{"compound": "monoclinic ZrO2", "space_group": "P21/c", "system": "C on O's site next to Ta on Zr's site, charge 0, spin 1/2, on the O site with 4 Zr at a mean 2.21 Å, about C1 symmetry, nucleus: Zr with 6 O at 2.04 to 2.31 Å and 1 C at 2.25 Å, 2.25 Å from the atom with the most spin", "method": "r2SCAN on HSE06 geometries", "remark": "hardly checked against measurements for such a metal; this charge is never the stable one; the isotropic part is numerically unsure by about 3 MHz; the isotropic part lacks core polarization; in a test radical the isotropic part was over 25% off the all-electron value", "a_iso(⁹¹Zr) [MHz]": -23.5}